Formula; Symmetry; Method; Average volume per atom [Å^3/atom]
Ba2PdPH; P21/m, No. 11; GGA-PBEsol; 24.8
Hf4Ti2SiGe3; Cm, No. 8; GGA-PBEsol; 17.6
SrInGaO4; Imma, No. 74; r²SCAN; 13.8
NiPdSi2; P4mm, No. 99; GGA-PBEsol; 12.7
Ag3Cu; R-3m, No. 166; MACE-MPA-0 (machine-learned potential); 16.6
CuAu2Sn4; P-1; GGA-PBEsol; 22.0
Hf2TaNbGe2; Immm, No. 71; GGA-PBEsol; 17.9
ScAuAgGa; F-43m, No. 216; r²SCAN; 17.5
Lu2S2Te; Immm, No. 71; rev-vdW-DF2; 27.6
Ru2AgCu3; Pm, No. 6; PET-OMat-S (machine-learned potential); 13.8
Ti4Rh8Ni3Pd; I4/mmm; r²SCAN; 13.5
PtPd8Zn2; C2/m, No. 12; GGA-PBEsol; 14.3